First-principles data

compound	symmetry	system	theory	MFA Curie temperature from linear-response Jij [K]	θCW (linear response) [K]	magnon bandwidth from linear-response theory [meV]	spin-wave stiffness D from linear response [meV Å²]
La2NiCoO6	P21/c, no. 14	transition: Curie	r²SCAN+U linear response	606	593	454	421
hexagonal Fe3Sn	-	transition: Curie	r²SCAN linear response	2141	2141	615	332